{"compound": "Ca2Ga3Ge", "space_group": "Pmm2, orthorhombic", "method": "r²SCAN+rVV10", "ρ [g/cm³]": 4.49, "energy relative to the most stable decomposition products [meV/atom]": 9, "E_coh [eV per atom]": 3.54, "D(EF) [per eV per atom]": 0.26}
{"compound": "Y11Al20WO48", "space_group": "F222", "method": "r2SCAN", "ρ [g/cm³]": 4.78, "energy relative to the most stable decomposition products [meV/atom]": 42, "E_coh [eV per atom]": 6.74}